Relaxed structures from a DFT study of Cr on Pt's site at the top of the slip by 1/6[11-2] on (111) in Pt (Fm-3m)

They can include metastable forms and reference structures, such as a clean host or a free molecule. Learned potentials proposed many of the starting structures, and made any amorphous part.

A guest at one site (CrPt119, net moment 0.3 μB), relaxed in r2SCAN with the slip held:
120
Lattice="8.3613 -4.8274 0 0 9.6548 0 -0.1672 1.5126 22.8473" pbc="T T T"
Pt 5.559 -1.603 1.1
Pt 8.348 -1.601 1.097
Pt 1.413 0.816 1.131
Pt 4.161 0.816 1.131
Pt 6.954 0.815 1.1
Pt 2.787 3.196 1.132
Pt 5.588 3.226 1.097
Pt 1.391 5.615 1.101
Pt 4.183 5.615 1.101
Pt 6.981 5.643 1.101
Pt 2.787 8.029 1.097
Pt 0.016 8.052 1.101
Pt 4.165 -0.776 3.367
Pt 6.969 -0.805 3.369
Pt 0.034 1.609 3.368
Cr 2.787 1.608 3.366
Pt 5.54 1.609 3.368
Pt 1.411 3.995 3.369
Pt 4.164 3.995 3.369
Pt 6.967 4.023 3.369
Pt -0.001 6.437 3.369
Pt 2.787 6.438 3.37
Pt 5.575 6.437 3.37
Pt 1.41 8.878 3.368
Pt 6.983 -2.425 5.634
Pt 2.787 0.024 5.6
Pt 5.588 -0.008 5.636
Pt 1.415 2.401 5.601
Pt 4.159 2.402 5.601
Pt 6.952 2.402 5.634
Pt 0.017 4.821 5.634
Pt 2.787 4.844 5.638
Pt 5.557 4.821 5.634
Pt 1.39 7.259 5.634
Pt 4.184 7.259 5.634
Pt -0.014 9.646 5.637
Pt 5.579 -1.611 7.907
Pt 1.394 0.804 7.885
Pt 4.181 0.804 7.885
Pt 6.971 0.801 7.907
Pt 0.001 3.218 7.908
Pt 2.787 3.219 7.886
Pt 5.572 3.218 7.907
Pt 1.395 5.637 7.908
Pt 4.179 5.637 7.908
Pt 6.964 5.628 7.908
Pt -0.005 8.044 7.907
Pt 2.787 8.046 7.906
Pt 4.176 -0.805 10.202
Pt 6.958 -0.799 10.215
Pt 0.002 1.613 10.203
Pt 2.787 1.609 10.19
Pt 5.573 1.614 10.203
Pt 1.39 4.019 10.204
Pt 4.184 4.02 10.204
Pt 6.977 4.028 10.215
Pt 0.001 6.436 10.209
Pt 2.787 6.426 10.216
Pt 5.574 6.437 10.209
Pt 1.397 8.849 10.202
Pt 5.407 -1.705 12.545
Pt 8.195 -1.706 12.548
Pt 1.227 0.708 12.54
Pt 4.013 0.708 12.539
Pt 6.8 0.709 12.547
Pt 2.62 3.12 12.543
Pt 5.406 3.122 12.547
Pt 8.194 3.122 12.546
Pt 1.226 5.534 12.549
Pt 4.013 5.534 12.55
Pt 6.8 5.537 12.548
Pt 2.62 7.949 12.546
Pt 8.196 -3.315 14.847
Pt 4.014 -0.9 14.844
Pt 6.802 -0.901 14.847
Pt 2.62 1.512 14.847
Pt 5.406 1.512 14.846
Pt 8.194 1.513 14.846
Pt 6.799 3.926 14.847
Pt 2.62 6.341 14.849
Pt 5.407 6.34 14.847
Pt 1.226 8.755 14.845
Pt 1.227 3.926 14.85
Pt 4.012 3.926 14.85
Pt 6.801 -2.51 17.115
Pt 2.62 -0.094 17.116
Pt 5.406 -0.097 17.114
Pt 8.195 -0.097 17.118
Pt 1.227 2.318 17.122
Pt 4.013 2.318 17.121
Pt 6.8 2.317 17.115
Pt 2.62 4.73 17.122
Pt 5.406 4.73 17.118
Pt 8.195 4.731 17.114
Pt 1.226 7.144 17.115
Pt 4.013 7.144 17.115
Pt 5.407 -1.706 19.387
Pt 8.196 -1.707 19.395
Pt 1.226 0.711 19.394
Pt 4.014 0.711 19.394
Pt 6.804 0.705 19.383
Pt 2.62 3.122 19.406
Pt 5.405 3.12 19.395
Pt 8.194 3.122 19.387
Pt 1.228 5.534 19.395
Pt 4.011 5.534 19.395
Pt 6.797 5.533 19.383
Pt 2.62 7.954 19.382
Pt 8.193 -3.315 21.666
Pt 4.013 -0.905 21.665
Pt 6.798 -0.898 21.666
Pt 2.62 1.511 21.687
Pt 5.408 1.512 21.666
Pt 8.19 1.514 21.666
Pt 1.227 3.926 21.688
Pt 4.013 3.926 21.688
Pt 6.803 3.929 21.666
Pt 2.62 6.341 21.666
Pt 5.411 6.342 21.666
Pt 1.226 8.75 21.665

A guest at one site (CrPt119, net moment 2.5 μB), relaxed in r2SCAN with the slip held:
120
Lattice="8.3613 -4.8274 0 0 9.6548 0 -0.1672 1.5126 22.8473" pbc="T T T"
Pt 5.573 -1.609 1.091
Pt 1.395 0.805 1.099
Pt 4.18 0.805 1.099
Pt 6.967 0.805 1.092
Pt 0.002 3.217 1.096
Pt 2.787 3.217 1.101
Pt 5.572 3.217 1.096
Pt 1.393 5.632 1.092
Pt 4.18 5.632 1.092
Pt 6.968 5.632 1.091
Pt 0.001 8.046 1.091
Pt 2.787 8.047 1.093
Pt 4.181 -0.802 3.375
Pt 6.973 -0.807 3.363
Pt 0.002 1.608 3.375
Pt 2.787 1.609 3.389
Pt 5.572 1.607 3.376
Pt 1.396 4.022 3.377
Pt 4.178 4.022 3.377
Pt 6.962 4.02 3.363
Pt 0 6.437 3.366
Pt 2.787 6.442 3.363
Pt 5.574 6.436 3.366
Pt 1.394 8.853 3.374
Pt 6.967 -2.412 5.641
Pt 5.577 -0.001 5.642
Pt 6.968 2.416 5.642
Pt -0.001 4.829 5.642
Pt 2.787 4.829 5.644
Pt 5.575 4.828 5.643
Pt 1.394 7.24 5.641
Pt 4.181 7.239 5.642
Pt -0.002 9.654 5.64
Pt 2.787 0.001 5.667
Pt 1.395 2.413 5.668
Pt 4.179 2.413 5.67
Pt 5.562 -1.604 7.913
Pt 6.956 0.815 7.914
Pt -0.012 3.226 7.916
Pt 5.586 3.226 7.919
Pt 1.391 5.619 7.914
Pt 4.184 5.617 7.915
Pt 6.978 5.641 7.912
Pt 2.787 8.03 7.915
Pt 0.012 8.051 7.911
Pt 1.41 0.813 7.951
Pt 4.165 0.814 7.953
Pt 2.788 3.2 7.954
Pt 4.157 -0.772 10.209
Pt 6.964 -0.8 10.205
Pt 0.037 1.615 10.208
Cr 2.782 1.608 10.231
Pt 5.535 1.613 10.216
Pt 1.409 3.986 10.212
Pt 4.163 3.985 10.218
Pt 6.975 4.027 10.205
Pt 0.004 6.434 10.201
Pt 2.789 6.43 10.205
Pt 5.573 6.44 10.202
Pt 1.419 8.88 10.206
Pt 5.4 -1.706 12.537
Pt 8.19 -1.709 12.541
Pt 1.227 0.708 12.523
Pt 4.017 0.715 12.508
Pt 6.803 0.707 12.542
Pt 2.628 3.122 12.51
Pt 5.413 3.126 12.547
Pt 8.195 3.118 12.537
Pt 1.222 5.529 12.539
Pt 4.014 5.539 12.542
Pt 6.799 5.537 12.537
Pt 2.616 7.947 12.54
Pt 8.197 -3.313 14.838
Pt 4.011 -0.901 14.84
Pt 6.798 -0.901 14.841
Pt 2.623 1.514 14.822
Pt 5.405 1.513 14.84
Pt 8.193 1.513 14.844
Pt 1.225 3.924 14.841
Pt 4.013 3.925 14.842
Pt 6.803 3.928 14.842
Pt 2.618 6.338 14.842
Pt 5.407 6.34 14.844
Pt 1.229 8.755 14.838
Pt 6.8 -2.51 17.113
Pt 2.621 -0.095 17.106
Pt 5.406 -0.097 17.11
Pt 8.191 -0.095 17.116
Pt 1.227 2.318 17.108
Pt 4.012 2.317 17.108
Pt 6.801 2.318 17.115
Pt 2.619 4.73 17.113
Pt 5.409 4.731 17.116
Pt 8.196 4.732 17.109
Pt 1.227 7.144 17.113
Pt 4.013 7.142 17.115
Pt 5.407 -1.705 19.385
Pt 8.195 -1.706 19.387
Pt 1.228 0.709 19.382
Pt 4.012 0.708 19.383
Pt 6.799 0.708 19.386
Pt 2.619 3.121 19.387
Pt 5.406 3.122 19.387
Pt 8.195 3.123 19.385
Pt 1.227 5.535 19.389
Pt 4.013 5.534 19.389
Pt 6.802 5.536 19.386
Pt 2.62 7.948 19.385
Pt 8.195 -3.315 21.662
Pt 4.013 -0.901 21.66
Pt 6.801 -0.901 21.662
Pt 2.62 1.512 21.665
Pt 5.407 1.513 21.662
Pt 8.194 1.513 21.663
Pt 1.227 3.926 21.668
Pt 4.013 3.926 21.667
Pt 6.8 3.926 21.662
Pt 2.62 6.339 21.665
Pt 5.407 6.34 21.663
Pt 1.226 8.754 21.66

A guest at one site (CrPt119, net moment 0.4 μB), relaxed in r2SCAN with the slip held:
120
Lattice="8.3613 -4.8274 0 0 9.6548 0 -0.1672 1.5126 22.8473" pbc="T T T"
Pt 5.58 -1.612 1.087
Pt 1.394 0.804 1.114
Pt 4.179 0.803 1.1
Pt 6.968 0.805 1.092
Pt 0.003 3.217 1.101
Pt 2.784 3.217 1.101
Pt 5.569 3.215 1.087
Pt 1.394 5.637 1.087
Pt 4.18 5.633 1.092
Pt 6.97 5.631 1.101
Pt -0.001 8.048 1.1
Pt 2.788 8.048 1.1
Pt 4.181 -0.804 3.371
Pt 6.963 -0.803 3.371
Pt 0 1.609 3.396
Pt 2.787 1.609 3.397
Pt 5.577 1.612 3.371
Pt 1.394 4.022 3.373
Pt 4.185 4.024 3.371
Pt 6.967 4.023 3.371
Pt 0.001 6.432 3.37
Pt 2.786 6.432 3.37
Pt 5.571 6.44 3.371
Pt 1.394 8.85 3.396
Pt 6.953 -2.404 5.646
Pt 5.557 0.013 5.648
Pt 4.196 2.422 5.647
Pt 6.987 2.422 5.646
Pt -0.003 4.808 5.647
Pt 2.79 4.806 5.648
Pt 5.592 4.839 5.647
Pt 1.394 7.224 5.645
Pt 4.162 7.248 5.646
Pt 2.764 0.013 5.687
Pt 1.393 2.388 5.688
Pt 0.022 9.668 5.684
Pt 5.568 -1.606 7.906
Cr 1.397 0.805 7.94
Pt 4.146 0.807 7.913
Pt 6.966 0.804 7.901
Pt 0.012 3.19 7.914
Pt 2.772 3.189 7.914
Pt 5.579 3.221 7.905
Pt 1.393 5.626 7.905
Pt 4.182 5.632 7.901
Pt 7.003 5.635 7.912
Pt 0.019 8.072 7.911
Pt 2.769 8.07 7.912
Pt 4.186 -0.808 10.208
Pt 6.978 -0.813 10.198
Pt 0.011 1.597 10.178
Pt 2.788 1.61 10.182
Pt 5.572 1.6 10.195
Pt 1.393 4.03 10.208
Pt 4.172 4.025 10.196
Pt 6.959 4.017 10.207
Pt -0.004 6.443 10.196
Pt 2.785 6.449 10.197
Pt 5.578 6.429 10.196
Pt 1.388 8.866 10.176
Pt 5.409 -1.705 12.54
Pt 8.195 -1.7 12.544
Pt 1.223 0.706 12.528
Pt 4.011 0.707 12.539
Pt 6.8 0.709 12.537
Pt 2.617 3.12 12.541
Pt 5.405 3.12 12.536
Pt 8.195 3.121 12.542
Pt 1.228 5.538 12.541
Pt 4.014 5.534 12.538
Pt 6.799 5.536 12.542
Pt 2.625 7.948 12.542
Pt 8.196 -3.315 14.84
Pt 4.015 -0.901 14.845
Pt 6.801 -0.901 14.844
Pt 2.617 1.511 14.839
Pt 5.405 1.512 14.839
Pt 8.194 1.513 14.842
Pt 1.226 3.927 14.848
Pt 4.012 3.925 14.841
Pt 6.799 3.926 14.842
Pt 2.62 6.34 14.843
Pt 5.409 6.34 14.842
Pt 1.227 8.755 14.838
Pt 6.802 -2.51 17.115
Pt 2.619 -0.096 17.111
Pt 5.407 -0.097 17.112
Pt 8.194 -0.095 17.116
Pt 1.226 2.318 17.115
Pt 4.012 2.317 17.113
Pt 6.799 2.317 17.11
Pt 2.62 4.731 17.115
Pt 5.407 4.73 17.112
Pt 8.194 4.731 17.111
Pt 1.226 7.145 17.112
Pt 4.015 7.143 17.112
Pt 5.407 -1.706 19.387
Pt 8.194 -1.706 19.392
Pt 1.226 0.708 19.389
Pt 4.013 0.708 19.386
Pt 6.8 0.708 19.385
Pt 2.62 3.122 19.391
Pt 5.407 3.122 19.386
Pt 8.194 3.122 19.384
Pt 1.226 5.535 19.389
Pt 4.014 5.536 19.385
Pt 6.801 5.535 19.387
Pt 2.619 7.949 19.385
Pt 8.195 -3.314 21.67
Pt 4.012 -0.901 21.661
Pt 6.802 -0.902 21.666
Pt 2.619 1.513 21.67
Pt 5.407 1.513 21.662
Pt 8.194 1.512 21.662
Pt 1.226 3.925 21.671
Pt 4.012 3.926 21.665
Pt 6.802 3.927 21.661
Pt 2.62 6.339 21.662
Pt 5.407 6.34 21.663
Pt 1.226 8.755 21.664

A guest at one site (CrPt119, net moment 0.2 μB), relaxed in r2SCAN with the slip held:
120
Lattice="8.3613 -4.8274 0 0 9.6548 0 -0.1672 1.5126 22.8473" pbc="T T T"
Pt 5.571 -1.606 1.096
Pt 1.394 0.804 1.117
Pt 4.183 0.804 1.095
Pt 6.964 0.806 1.095
Pt 0 3.218 1.118
Pt 2.787 3.218 1.118
Pt 5.577 3.221 1.096
Pt 1.394 5.633 1.096
Pt 4.184 5.634 1.096
Pt 6.966 5.632 1.095
Pt 0 8.042 1.095
Pt 2.787 8.042 1.095
Pt 4.165 -0.798 3.376
Pt 6.955 -0.797 3.373
Pt 0.02 1.621 3.407
Pt 2.767 1.621 3.407
Pt 5.56 1.62 3.376
Pt 1.394 3.999 3.409
Pt 4.194 4.031 3.374
Pt 6.984 4.029 3.377
Pt -0.003 6.419 3.377
Pt 2.79 6.42 3.377
Pt 5.588 6.447 3.377
Pt 1.393 8.834 3.373
Pt 7.002 -2.414 5.641
Pt 2.771 0.029 5.64
Pt 5.574 0 5.641
Cr 1.394 2.414 5.647
Pt 4.146 2.414 5.641
Pt 6.967 2.414 5.642
Pt 0.017 4.799 5.642
Pt 2.77 4.799 5.642
Pt 5.574 4.828 5.642
Pt 1.393 7.241 5.642
Pt 4.182 7.241 5.642
Pt 0.017 9.683 5.641
Pt 5.588 -1.619 7.902
Pt 1.395 0.828 7.87
Pt 4.194 0.797 7.905
Pt 6.983 0.799 7.902
Pt 0.021 3.208 7.873
Pt 2.766 3.206 7.874
Pt 5.56 3.208 7.903
Pt 1.393 5.647 7.906
Pt 4.164 5.625 7.903
Pt 6.955 5.625 7.905
Pt -0.003 8.062 7.902
Pt 2.79 8.062 7.902
Pt 4.175 -0.806 10.207
Pt 6.957 -0.802 10.208
Pt 0.002 1.61 10.184
Pt 2.787 1.611 10.184
Pt 5.573 1.61 10.207
Pt 1.395 4.023 10.186
Pt 4.194 4.03 10.208
Pt 6.972 4.022 10.206
Pt -0.003 6.433 10.208
Pt 2.787 6.435 10.208
Pt 5.576 6.44 10.207
Pt 1.39 8.841 10.206
Pt 5.406 -1.704 12.547
Pt 8.194 -1.706 12.535
Pt 1.227 0.708 12.534
Pt 4.011 0.711 12.539
Pt 6.8 0.71 12.55
Pt 2.619 3.12 12.533
Pt 5.407 3.124 12.547
Pt 8.195 3.12 12.547
Pt 1.227 5.531 12.543
Pt 4.014 5.535 12.549
Pt 6.803 5.537 12.541
Pt 2.621 7.947 12.549
Pt 8.195 -3.315 14.841
Pt 4.015 -0.9 14.845
Pt 6.804 -0.903 14.845
Pt 2.619 1.513 14.841
Pt 5.407 1.511 14.845
Pt 8.195 1.513 14.848
Pt 1.226 3.926 14.844
Pt 4.009 3.925 14.845
Pt 6.799 3.927 14.845
Pt 2.619 6.341 14.848
Pt 5.407 6.339 14.846
Pt 1.226 8.756 14.844
Pt 6.801 -2.511 17.115
Pt 2.62 -0.096 17.113
Pt 5.408 -0.097 17.114
Pt 8.194 -0.096 17.119
Pt 1.226 2.318 17.115
Pt 4.013 2.317 17.114
Pt 6.8 2.317 17.115
Pt 2.62 4.731 17.119
Pt 5.406 4.73 17.114
Pt 8.194 4.731 17.113
Pt 1.226 7.145 17.116
Pt 4.014 7.144 17.115
Pt 5.408 -1.705 19.387
Pt 8.195 -1.705 19.393
Pt 1.226 0.71 19.388
Pt 4.012 0.708 19.386
Pt 6.801 0.707 19.39
Pt 2.619 3.122 19.393
Pt 5.406 3.122 19.387
Pt 8.194 3.121 19.387
Pt 1.226 5.534 19.394
Pt 4.013 5.535 19.39
Pt 6.802 5.535 19.386
Pt 2.62 7.949 19.387
Pt 8.194 -3.312 21.67
Pt 4.013 -0.901 21.663
Pt 6.802 -0.902 21.67
Pt 2.62 1.515 21.67
Pt 5.411 1.51 21.658
Pt 8.196 1.512 21.671
Pt 1.226 3.926 21.682
Pt 4.012 3.925 21.67
Pt 6.801 3.926 21.663
Pt 2.617 6.339 21.671
Pt 5.403 6.337 21.659
Pt 1.226 8.759 21.658

A guest at one site (CrPt119, net moment 0.4 μB), relaxed in r2SCAN with the slip held:
120
Lattice="8.3613 -4.8274 0 0 9.6548 0 -0.1672 1.5126 22.8473" pbc="T T T"
Pt 5.574 -1.61 1.093
Cr 1.394 0.806 1.092
Pt 4.147 0.804 1.093
Pt 6.967 0.804 1.093
Pt 0.017 3.19 1.094
Pt 2.771 3.19 1.094
Pt 5.574 3.218 1.093
Pt 1.394 5.632 1.093
Pt 4.181 5.632 1.093
Pt 7.001 5.631 1.093
Pt 0.016 8.074 1.092
Pt 2.77 8.074 1.092
Pt 0.02 1.597 3.33
Pt 2.767 1.597 3.33
Pt 1.393 8.873 3.328
Pt 4.194 -0.813 3.364
Pt 6.984 -0.811 3.362
Pt 5.56 1.598 3.361
Pt 1.394 4.039 3.365
Pt 4.164 4.017 3.361
Pt 6.954 4.014 3.364
Pt 5.588 6.426 3.361
Pt -0.003 6.454 3.361
Pt 2.79 6.454 3.361
Pt 6.968 -2.414 5.639
Pt 2.787 0 5.617
Pt 5.577 -0.003 5.638
Pt 1.393 2.414 5.618
Pt 4.18 2.414 5.638
Pt 6.963 2.412 5.639
Pt 0.001 4.832 5.639
Pt 2.787 4.832 5.639
Pt 5.571 4.825 5.639
Pt 1.394 7.241 5.637
Pt 4.186 7.24 5.639
Pt 0 9.654 5.617
Pt 5.57 -1.607 7.914
Pt 1.394 0.805 7.892
Pt 4.178 0.806 7.902
Pt 6.967 0.804 7.91
Pt 0 3.216 7.904
Pt 2.787 3.216 7.904
Pt 5.578 3.221 7.914
Pt 1.393 5.627 7.914
Pt 4.181 5.632 7.91
Pt 6.97 5.633 7.903
Pt 0.003 8.046 7.902
Pt 2.785 8.046 7.902
Pt 4.178 -0.803 10.207
Pt 6.967 -0.805 10.211
Pt 0 1.609 10.206
Pt 2.787 1.61 10.205
Pt 5.575 1.609 10.209
Pt 1.394 4.021 10.21
Pt 4.182 4.023 10.21
Pt 6.969 4.023 10.207
Pt 0.001 6.435 10.209
Pt 2.786 6.436 10.209
Pt 5.574 6.437 10.209
Pt 1.393 8.852 10.203
Pt 5.408 -1.706 12.547
Pt 1.226 0.707 12.548
Pt 4.014 0.708 12.545
Pt 6.801 0.709 12.548
Pt 2.619 3.121 12.55
Pt 5.406 3.122 12.547
Pt 8.194 3.122 12.545
Pt 1.226 5.536 12.549
Pt 4.013 5.536 12.548
Pt 6.8 5.535 12.546
Pt 2.62 7.95 12.544
Pt 8.195 -1.706 12.551
Pt 4.013 -0.901 14.846
Pt 6.803 -0.902 14.849
Pt 5.405 1.513 14.846
Pt 8.194 1.513 14.847
Pt 4.011 3.925 14.849
Pt 6.801 3.926 14.846
Pt 2.62 6.34 14.847
Pt 5.408 6.34 14.847
Pt 1.227 8.756 14.848
Pt 8.196 -3.315 14.853
Pt 2.619 1.512 14.852
Pt 1.226 3.925 14.854
Pt 6.802 -2.512 17.123
Pt 2.62 -0.094 17.122
Pt 5.411 -0.1 17.111
Pt 8.196 -0.097 17.123
Pt 1.226 2.318 17.134
Pt 4.012 2.316 17.122
Pt 6.8 2.317 17.115
Pt 2.618 4.73 17.123
Pt 5.403 4.728 17.111
Pt 8.194 4.734 17.122
Pt 1.226 7.15 17.11
Pt 4.013 7.144 17.115
Pt 5.404 -1.703 19.39
Pt 8.194 -1.706 19.412
Pt 1.226 0.708 19.411
Pt 4.014 0.708 19.39
Pt 6.796 0.71 19.39
Pt 2.62 3.122 19.412
Pt 5.41 3.124 19.39
Pt 8.195 3.118 19.39
Pt 1.226 5.536 19.391
Pt 4.018 5.537 19.39
Pt 6.8 5.535 19.39
Pt 2.619 7.945 19.39
Pt 3.998 -0.895 21.671
Pt 6.788 -0.893 21.668
Pt -0.148 1.523 21.702
Pt 2.601 1.523 21.701
Pt 5.394 1.524 21.671
Pt 8.191 1.496 21.671
Pt 1.226 3.903 21.703
Pt 4.026 3.935 21.668
Pt 6.816 3.933 21.671
Pt 2.623 6.323 21.671
Pt 5.42 6.351 21.671
Pt 1.226 8.737 21.668
